First-principles data

B2GP-PLYP-D3(BJ)//ωB97X-D3(BJ) run on the gas-phase dissociative ionization e⁻ + RuBr(CO)3 → Ru(CO)3 + Br⁺ + 2 e⁻ (remark: not checked against measurements) finished: 0 K thermochemical threshold energy = 14.47 eV
CCSD(T)//ωB97X-D3(BJ) run on dissociative electron attachment to gas-phase IrHCl2 yielding Cl⁻ and IrHCl (remark: not checked against measurements) finished: 0 K thermochemical threshold energy = 0.25 eV
PBE0-D3(BJ)//ωB97X-D3(BJ) run on gas-phase ion-pair formation e⁻ + Cu(acac)(SMe2) → Cu(SMe2)⁺ + acac⁻ + e⁻, acac: acetylacetonato (remark: not checked against measurements) finished: 0 K thermochemical threshold energy = 7.02 eV
CCSD(T)//ωB97X-D3(BJ) run on the gas-phase dissociative electron attachment e⁻ + CF2=CH → C2HF + F⁻, parent molecule: 2,2-difluorovinyl radical (remark: not checked against measurements) finished: 0 K thermochemical threshold energy = -0.71 eV
PBE0-D3(BJ)//ωB97X-D3(BJ) run on electron-impact fragmentation of MoHCl4 gas into the cation MoCl4⁺ and the atomic anion H⁻ (remark: not checked against measurements) finished: 0 K thermochemical threshold energy = 9.45 eV
B2GP-PLYP-D3(BJ)//ωB97X-D3(BJ) run on gas-phase dissociative ionization e⁻ + Ge(NMe2) → Ge⁺ + NMe2 + 2 e⁻ (remark: not checked against measurements) finished: 0 K thermochemical threshold energy = 10.99 eV
r²SCAN-D4//ωB97X-D3(BJ) run on the gas-phase dissociative electron attachment e⁻ + MoFCl5 → MoCl5 + F⁻ (remark: not checked against measurements) finished: 0 K thermochemical threshold energy = -0.03 eV
CCSD(T)//ωB97X-D3(BJ) run on gas-phase dissociative electron attachment e⁻ + BH2Et → BHEt⁻ + H (remark: not checked against measurements; a ground state's spin is unsure) finished: 0 K thermochemical threshold energy = 4.20 eV